TASK predicts that a near-interface Ga vacancy, SiO$_2$ on the polar faces of Al$_{0.25}$Ga$_{0.75}$N (Al$_{0.25}$Ga$_{0.75}$N (000-1) N-face against SiO$_2$, interface 2, 3.9 Å into Al$_{0.25}$Ga$_{0.75}$N, site bonded to 4 N) (remark: one site in one model; the defect moves or rebonds away from this site; includes a wider rearrangement of the stack; not converged with the cell's size; the same calculation in HSE06 missed its lab check) has an effective correlation energy U_eff at charge state +3 of 1.05 eV.

HSE gives (O$_2$)_i in amorphous In–Ga–Zn–O (In:Ga:Zn = 2:1:2) (at a void-edge site hosting molecular O$_2$ (S = 1) at q = 0, neither O coordinated to a metal) (remark: a learned potential made the glass; not checked against measurements, and a related check on crystals missed; one site in one model; includes a lasting rearrangement of the glass) an effective Hubbard correlation energy U of the defect of -0.64 eV.

r²SCAN gives the Si-site vacancy in the interface region of SiO$_2$ on a 4H-SiC(1-100) substrate (in 4H-SiC, d = 5.6 Å from interface 2, site CN = 4 (C)) (remark: one site in one model; the defect moves or rebonds away from this site; the same calculation in HSE06 missed its lab check) an effective correlation energy U_eff at charge state +1 of 0.77 eV, an effective correlation energy U_eff at charge state 0 of -0.49 eV and an effective correlation energy U_eff at charge state -1 of 0.90 eV.

HISS gives interstitial H near the interface of Si$_3$N$_4$ with Al$_{0.25}$Ga$_{0.75}$N of either polarity (interface 2: Si$_3$N$_4$ on the (000-1) N-terminated face of Al$_{0.25}$Ga$_{0.75}$N, site 2.0 Å into the Al$_{0.25}$Ga$_{0.75}$N, bonded to 1 N at q = +1, to 3 Al at q = -1) (remark: one site in one model; the same calculation in HSE06 missed its lab check) an effective correlation energy U_eff at charge state 0 of -2.96 eV.